Q: What does HSE06 give for near-interface C interstitial in Si₄O₅N₂/Si(001) (0.7 Å into the Si from interface 2, bonded to 1 H + 3 Si at charge +2, bonded to 3 Si at charge -2) (remark: one site in one model; the defect moves or rebonds away from this site; this method missed its lab check)?
A: The isotropic Si-29 hyperfine coupling of the atom with the most spin (charge state +1) is -450.9 MHz.

Q: What does HSE06 give for a regular Si atom (as a self-trapping site) near the interface of SiO2 on Si3N4 (5.4 Å into the amorphous Si3N4 from interface 1, at a site bonded to 4 N) (remark: one site in one model; the carrier is trapped on other atoms nearby; this method missed its lab check)?
A: The isotropic Si-29 hyperfine coupling of the atom with the most spin (charge state -1) is -1052.6 MHz.